[DD-PBE0 on HSE06 geometries] diamond cubic Si (space group Fd-3m), Ta on Si's site, charge 0, spin 1/2, about D2d symmetry, nucleus: Si with 4 Si at 2.35 to 2.36 Å, 3.9 Å from the atom with the most spin, mean of 8 alike: net spin on the atom (in its Voronoi cell) = 0.013 electrons